GaAlSeS (P3m1) was studied in GW (G0W0 from r²SCAN), where its theoretical minimum vertical band gap equals 3.200 eV.

Within MACE-MPA-0 (machine-learned potential), Hf2Ir (I4/mcm) is found to have a ΔEf of -0.70 eV atom⁻¹.